[r2SCAN+rVV10] hexagonal Ta2MnCo3 (P6_3/mmc): largest atomic magnetic moment = 2.58 μB, saturation magnetization = 0.00 T, spin polarization ratio at the Fermi energy (absolute value) = 0.00 %, ferromagnetic stabilization energy relative to the lowest competing magnetic order = -29 meV per magnetic atom
[r2SCAN meta-GGA] monoclinic Ni11S24 (P2/m) (remark: the magnetic order is undecided): largest atomic magnetic moment = 1.22 μB, saturation magnetization = 0.00 T, spin polarization ratio at the Fermi energy (absolute value) = 0.00 %, ferromagnetic stabilization energy relative to the lowest competing magnetic order = -77 meV per magnetic atom
[r2SCAN meta-GGA] orthorhombic CrGe2O6 (Fdd2) (remark: the magnetic order is undecided): largest atomic magnetic moment = 1.73 μB, saturation magnetization = 0.28 T, ferromagnetic stabilization energy relative to the lowest competing magnetic order = 0.0 meV per magnetic atom
[r2SCAN+U] orthorhombic NiFe2O4 (Pmma): largest atomic magnetic moment = 3.87 μB, saturation magnetization = 0.00 T, ferromagnetic stabilization energy relative to the lowest competing magnetic order = -199.9 meV per magnetic atom [experiment: NiFe2O4 (Fd-3m): ordered moment 4.73 μB (for Fe, octahedral site, neutron diffraction); NiFe2O4 (spinel, Fd-3m): saturation magnetisation 0.339 T (290 K)]